When the (11-20) surface plane of FeBaTeO6 (P312) (thickness t = 10.2 Å) is calculated with DFT-PBEsol, the E_vac − E_CBM is 5.98 eV.
We ran r2SCAN+SOC on the (100) surface plane of TiGeO4 (I-4m2) (thickness t = 9.3 Å) and found that its E_vac − E_CBM is 4.34 eV.
We ran DFT (LDA) on the (100) surface of Rb4IrO4 (I4/m) (16.3 Å film) (remark: not the ground state) and found that its E_vac − E_CBM is 0.96 eV.
When the (110) surface plane of CoKRb2H6 (Fm-3m) (thickness t = 8.8 Å) is calculated with DFT (r2SCAN), the E_vac − E_CBM is 1.45 eV.